Compound	Method	Result
Pnma NiSi(011) on top of R-3m YOF(0001)	r2SCAN+rVV10	minimum distance across the interface d_min 1.81 Å; potential step due to the interface dipole 1.92 eV
Pnnm InS(101) on top of P63/mmc MoTe2(0001)	r2SCAN+rVV10 with HSE06 band edges	valence band discontinuity ΔEv (positive if higher in InS) -0.408 eV; conduction band discontinuity ΔEc (positive if higher in InS) 0.271 eV